{"formula": "amorphous HfO2 with 6.7 OH/nm²", "case": "reaction [C5H7O2]* + HfCp2Me2 → Me* + [C5H7O2]Hf(C5H5)2Me* (HfCp2Me2 = bis(cyclopentadienyl)dimethylhafnium) at a full inhibitor layer of acetylacetone (enol) (bound by Hacac + OH* → C5H7O2* + H2O; 3.3 per nm²), A = 1.19 nm², P = 10 Pa", "xc": "transition-state theory on optB88-vdW//r²SCAN+rVV10", "remark": "not checked against measurements; a higher saddle may lie on the way; a product has no bond to the surface, and might desorb; an unconfirmed saddle; one patch of a glass that a learned potential made; the product can fall back, so it assumes a further step that takes 1 s; with estimated vibrations", "base-10 logarithm of the per-site net rate in s⁻¹ at 150 °C, assuming no competing reactions": -14.3, "base-10 logarithm of the per-site net rate in s⁻¹ at 250 °C, assuming no competing reactions": -13.1, "base-10 logarithm of the per-site net rate in s⁻¹ at 350 °C, assuming no competing reactions": -13.5}
{"formula": "β-Si3N4(0001) with surface group densities of 6.0 nm⁻² (OH) and 6.0 nm⁻² (NH)", "case": "reaction MoF6 → MoF5* + F* (opening one of the surface's Si-N bonds), A = 1.50 nm², P = 10 Pa", "xc": "transition-state theory on r²SCAN+rVV10", "remark": "this method missed its lab check on sticking probabilities; a lower path may exist; includes a surface proton's move; other bonds change too; the product can fall back, so it assumes a further step that takes 1 s; the slab has a lower form; with estimated vibrations", "base-10 logarithm of the per-site net rate in s⁻¹ at 150 °C, assuming no competing reactions": -25.0, "base-10 logarithm of the per-site net rate in s⁻¹ at 250 °C, assuming no competing reactions": -20.5, "base-10 logarithm of the per-site net rate in s⁻¹ at 350 °C, assuming no competing reactions": -18.9, "base-10 logarithm of the per-site net rate in s⁻¹ at 450 °C, assuming no competing reactions": -18.1}
{"formula": "amorphous SiO2 with 4.1 OH/nm²", "case": "reaction O-H* + HfCpCl3 → O-Hf(C5H5)Cl2* + HCl (HfCpCl3 = trichloro(cyclopentadienyl)hafnium) at a full inhibitor layer of (dimethylamino)trimethylsilane (bound by SiMe3(NMe2) + H* → SiC3H9* + C2H7N; 2.8 per nm²), less one molecule per cell,, A = 1.45 nm², P = 10 Pa", "xc": "transition-state theory on optB88-vdW//r²SCAN+rVV10", "remark": "not checked against measurements; one patch of a glass that a learned potential made; the slab has a lower form; with estimated vibrations", "base-10 logarithm of the per-site net rate in s⁻¹ at 150 °C, assuming no competing reactions": 0.5, "base-10 logarithm of the per-site net rate in s⁻¹ at 250 °C, assuming no competing reactions": 0.1, "base-10 logarithm of the per-site net rate in s⁻¹ at 350 °C, assuming no competing reactions": -0.2}
{"formula": "amorphous Al2O3 with 7.2 OH/nm²", "case": "reaction [C2H3O2]* + WCl5 → Cl* + [C2H3O2]WCl4* at a full inhibitor layer of acetic acid (bound by AcOH + OH* → C2H3O2* + H2O; 5.4 per nm²), less one molecule per cell,, A = 1.11 nm², P = 10 Pa", "xc": "transition-state theory on r²SCAN+rVV10", "remark": "not checked against measurements; from a constrained structure, not a true saddle; one patch of a glass that a learned potential made; the product can fall back, so it assumes a further step that takes 1 s; the reference layer relaxed to a lower form; the slab has a lower form; with estimated vibrations", "base-10 logarithm of the per-site net rate in s⁻¹ at 250 °C, assuming no competing reactions": -11.4, "base-10 logarithm of the per-site net rate in s⁻¹ at 400 °C, assuming no competing reactions": -11.8, "base-10 logarithm of the per-site net rate in s⁻¹ at 550 °C, assuming no competing reactions": -12.2}
{"formula": "W (110), bare", "case": "reaction HfCpCl3 → C5H4Cl3Hf* + H* (by C-H scission; HfCpCl3 = trichloro(cyclopentadienyl)hafnium), A = 1.13 nm², P = 10 Pa", "xc": "transition-state theory on optB88-vdW//r²SCAN+rVV10", "remark": "r2SCAN+rVV10 missed its lab check on sticking probabilities; a lower path may exist; the adsorbed molecule has a nearly broken bond; with estimated vibrations", "base-10 logarithm of the per-site net rate in s⁻¹ at 150 °C, assuming no competing reactions": 4.1, "base-10 logarithm of the per-site net rate in s⁻¹ at 250 °C, assuming no competing reactions": 4.1, "base-10 logarithm of the per-site net rate in s⁻¹ at 350 °C, assuming no competing reactions": 4.1, "base-10 logarithm of the per-site net rate in s⁻¹ at 450 °C, assuming no competing reactions": 4.0}
{"formula": "bare Cu(111)", "case": "reaction [C4H9S]* + RuCp2 → C5H5* + [C4H9S]Ru(C5H5) (RuCp2 = bis(cyclopentadienyl)ruthenium) at a full inhibitor layer of butanethiol (bound by BuSH → C4H9S* + ½ H2; 6.1 per nm²), less one molecule per cell,, 1.48 nm² cell, gas at 10 Pa", "xc": "transition-state theory on r²SCAN+rVV10", "remark": "not checked against measurements; from a constrained structure, not a true saddle; the products lie above the transition state; the top may be a constrained point on the way into the layer; with estimated vibrations", "base-10 logarithm of the per-site net rate in s⁻¹ at 150 °C, assuming no competing reactions": -26.8, "base-10 logarithm of the per-site net rate in s⁻¹ at 250 °C, assuming no competing reactions": -20.5, "base-10 logarithm of the per-site net rate in s⁻¹ at 350 °C, assuming no competing reactions": -16.7}
{"formula": "clean TiN(100)", "case": "reaction [C4H9S]* + Mo(cht)(CO)3 → [C4H9S]Mo(cht)(CO)2* + CO (Mo(cht)(CO)3 = tricarbonyl(cycloheptatriene)molybdenum) at a full inhibitor layer of butanethiol (bound by BuSH → C4H9S* + ½ H2; 5.6 per nm²), A = 1.78 nm², P = 10 Pa", "xc": "transition-state theory on r²SCAN+rVV10", "remark": "not checked against measurements; from a constrained structure, not a true saddle; its electronic state is in doubt; the final products' energy is unknown; the reference layer relaxed to a lower form; with estimated vibrations", "base-10 logarithm of the per-site net rate in s⁻¹ at 150 °C, assuming no competing reactions": -60.0, "base-10 logarithm of the per-site net rate in s⁻¹ at 250 °C, assuming no competing reactions": -49.2, "base-10 logarithm of the per-site net rate in s⁻¹ at 350 °C, assuming no competing reactions": -41.8}
{"formula": "Ru (0001), bare", "case": "reaction SiMe2(nBu)(NMe2) → SiMe2(nBu)* + NMe2* (SiMe2(nBu)(NMe2) = butyl(dimethylamino)dimethylsilane), A = 1.01 nm², P = 10 Pa", "xc": "transition-state theory on r²SCAN+rVV10", "remark": "this method missed its lab check on sticking probabilities; a lower path may exist; crowded by its periodic images; the product can fall back, so it assumes a further step that takes 1 s; with estimated vibrations", "base-10 logarithm of the per-site net rate in s⁻¹ at 150 °C, assuming no competing reactions": 0.2, "base-10 logarithm of the per-site net rate in s⁻¹ at 250 °C, assuming no competing reactions": 2.4, "base-10 logarithm of the per-site net rate in s⁻¹ at 350 °C, assuming no competing reactions": 2.6, "base-10 logarithm of the per-site net rate in s⁻¹ at 450 °C, assuming no competing reactions": 0.4}
{"formula": "Mo (110), bare", "case": "reaction Ru(tmm)(CO)3 → C7H5O3Ru* + H* (by C-H scission; Ru(tmm)(CO)3 = tricarbonyl(trimethylenemethane)ruthenium) at a full inhibitor layer of (dimethylamino)trimethylsilane (bound by SiMe3(NMe2) → SiC5H14N* + ½ H2; 2.0 per nm²), A = 1.54 nm², P = 10 Pa", "xc": "transition-state theory on rev-vdW-DF2//r²SCAN+rVV10", "remark": "not checked against measurements; from a constrained structure, not a true saddle; its electronic state is in doubt; the top may be a constrained point on the way into the layer; with estimated vibrations", "base-10 logarithm of the per-site net rate in s⁻¹ at 150 °C, assuming no competing reactions": -7.3, "base-10 logarithm of the per-site net rate in s⁻¹ at 250 °C, assuming no competing reactions": -6.2, "base-10 logarithm of the per-site net rate in s⁻¹ at 350 °C, assuming no competing reactions": -5.4}